{"compound": "H-passivated GaP(001) with a 2×2 reconstruction", "system": "neutral S atom on P's site, 1 H/dimer, cell area 1.18 nm²", "method": "HSE06-D3(BJ)//r²SCAN+rVV10", "remark": "r2SCAN+rVV10 missed its lab check; its electronic state is in doubt", "segregation energy from the ninth atomic layer to the seventh atomic layer (negative if favourable) [eV]": -0.01}